{"compound": "monoclinic InSe", "space_group": "C2/m", "method": "GW (G₀W₀@LDA)", "calculated E_gap [eV]": 0.97, "experiment": "InSe (γ, R3m): band gap = 1.29 eV"}
{"compound": "lithium niobium osmium oxide Li2NbOsO6", "space_group": "#146", "system": "-1.2% biaxial strain in the (0001) plane", "method": "SevenNet-0 (machine-learned potential)", "strain energy per atom [meV atom⁻¹]": 1.595, "mean in-plane stress (negative in compression) [GPa]": -2.009}
{"compound": "L12 NbRh3", "method": "vdW-DF-cx", "formation energy per atom [eV/atom]": -0.54}
{"compound": "nickel gallium arsenide NiGaAs", "space_group": "#216", "method": "r²SCAN", "formation energy per atom [eV/atom]": -0.28}
{"compound": "GeBi2Se2Te2", "system": "freestanding sheet, -1% uniaxial strain in its plane, at right angles to a shortest lattice vector", "method": "r²SCAN", "remark": "doubtful: the gap is so narrow that the bands may be crossed or inverted", "calculated E_gap [eV]": 0.14}
{"compound": "LiCl", "space_group": "P63mc", "system": "+1.6% uniaxial strain along [0001]", "method": "GW (G₀W₀@LDA)", "calculated E_g (direct) [eV]": 8.840, "experiment": "unstrained LiCl (rock salt, Fm-3m): band gap = 9.4 eV (mostly low-temperature values)"}
{"compound": "GaAlNP", "space_group": "P3m1", "method": "GGA-PBEsol", "elastic stiffness coefficient c44 [GPa]": 52.33}
{"compound": "calcium titanium tin oxide Ca3Ti2SnO9", "space_group": "#123", "method": "GGA-PBEsol", "electron effective mass m* [m0]": 0.59}
{"compound": "CdCuS2", "space_group": "P3m1", "method": "PET-MAD-S 1.6 (machine-learned potential)", "G_H [GPa]": 17.62, "polycrystalline Young's modulus (Hill) [GPa]": 48.61, "elastic stiffness coefficient c11 [GPa]": 90.76, "elastic stiffness coefficient c12 [GPa]": 54.33, "elastic stiffness coefficient c13 [GPa]": 47.45, "elastic stiffness coefficient c33 [GPa]": 130.4}
{"compound": "SnSi4Ge5", "space_group": "R3m", "system": "-1% biaxial strain in the (11-20) plane", "method": "GGA-PBE", "volume per atom [A^3/atom]": 23.1}
{"compound": "europium cobalt phosphide EuCo2P2", "space_group": "#139", "method": "PET-OMat-S (machine-learned potential)", "remark": "doubtful: it relaxed to a cell whose proportions differ from the given one's by over 8%", "volume per atom [A^3/atom]": 15.5}
{"compound": "SbVS4", "space_group": "#194", "system": "spins ferromagnetic", "method": "PBE+D3(BJ)", "electronic density of states near the Fermi level (within about 0.4 eV) [states/eV per atom]": 0.577, "spin polarisation in the vicinity of the Fermi level [%]": 43.25, "highest spin magnetic moment among all atomic sites [Bohr magnetons]": 1.003}
{"compound": "GeSb2Te4", "system": "freestanding sheet", "method": "DFT-LDA", "remark": "doubtful", "ionization energy [eV]": 4.82}
{"compound": "ordered PtGe0.375Si0.625", "space_group": "#6", "system": "+1% biaxial strain in the (001) plane", "method": "GGA-PBE", "electronic density of states near the Fermi level (within about 0.4 eV) [states/eV per atom]": 0.251}
{"compound": "Mn6FeO8", "space_group": "C2/m", "method": "PBE+U", "magnetic moment [Bohr magnetons per atom]": 1.34}
{"compound": "ordered Mg0.5Hg0.5F2", "space_group": "#65", "system": "+1.6% biaxial strain in the (100) plane", "method": "GGA-PBE", "remark": "without LO-TO splitting", "ω_max(Γ) [cm-1]": 444}